{"formula": "Lu2Pd2Ge", "sg": "Immm", "xc": "HSE06", "remark": "doubtful: it includes the strain energy of another functional's geometry", "enthalpy of formation [eV per atom]": -1.00}
{"formula": "InAl5As3P3", "sg": "P3m1", "case": "-3% biaxial strain in the (0001) plane, other dimensions held", "xc": "r2SCAN", "remark": "without LO-TO splitting", "top zone-centre optical mode [cm-1]": 489}
{"formula": "G-phase MnAl12", "xc": "PBEsol", "wavenumber of the lowest-lying optical phonon at the Brillouin zone centre (negative if imaginary) [cm-1]": 162.3}
{"formula": "LaAlTe2", "sg": "Pm", "case": "-1.2% uniaxial strain along [001]", "xc": "r2SCAN+SOC", "calculated band-gap energy [eV]": 0.53}
{"formula": "Be3ZnAt8", "sg": "C2", "xc": "r2SCAN+rVV10", "calculated band-gap energy [eV]": 2.93}
{"formula": "LaOs2Si2", "sg": "I4/mmm", "xc": "PBEsol", "phonon resistivity ρph perpendicular to c at room temperature [μΩ cm]": 24.69, "c-axis electron-phonon resistivity at room temperature [μΩ cm]": 10.71, "λe-ph": 0.290, "mean free path of electrons at room temperature [nm]": 8.576}
{"formula": "MoCuPt", "sg": "I4mm", "xc": "HSE06", "DOS within ~0.2 eV of EF [states/eV per atom]": 0.361, "avg. Fermi velocity vF [10⁵ m/s]": 6.149}
{"formula": "ordered Mg0.4Cd0.6Te", "sg": "R-3m", "xc": "PBEsol", "DOS within ~0.2 eV of EF [states/eV per atom]": 0.326}
{"formula": "ordered CdS0.4Se0.2Te0.4", "sg": "R3m", "xc": "HSE06", "calculated smallest valence-to-conduction band gap at the same k-point [eV]": 0.848}
{"formula": "Hg6S5Se", "sg": "P3m1", "xc": "r2SCAN", "remark": "without LO-TO splitting", "top zone-centre optical mode [cm-1]": 279}
{"formula": "Cs4In4PoTe3", "sg": "I4mm", "xc": "vdW-DF-C09", "remark": "doubtful: the gap is so narrow that the bands may be crossed or inverted", "calculated smallest valence-to-conduction band gap at the same k-point [eV]": 0.181}
{"formula": "TaNb2Si2", "sg": "P4/mbm", "xc": "r2SCAN", "calculated density [g/cc]": 8.908, "nearest-neighbor distance averaged over all atoms [Å]": 2.532, "unit-cell parameter a [Å]": 6.709, "c-axis lattice parameter [Å]": 3.503, "mean bond length at the Ta site for 4-fold coordination [Å]": 2.641}
{"formula": "GaAlTeSSe", "sg": "P1", "xc": "r2SCAN", "calculated density [g/cc]": 4.187, "nearest-neighbor distance averaged over all atoms [Å]": 2.362, "unit-cell parameter a [Å]": 6.791, "b-axis length [Å]": 6.922, "c-axis lattice parameter [Å]": 6.999, "mean bond length at the S site for 2-fold coordination [Å]": 2.257}
{"formula": "Hf2Ir", "sg": "I4/mmm", "xc": "PBEsol", "compression modulus [GPa]": 175}
{"formula": "RhPd3Zn4", "sg": "P4/mmm", "xc": "r2SCAN", "compression modulus [GPa]": 171}
{"formula": "GaAl2P2As", "sg": "P3m1", "xc": "PET-MAD-S 1.6+D3(BJ) (machine-learned potential)", "atomic volume [Å³/atom]": 20.9}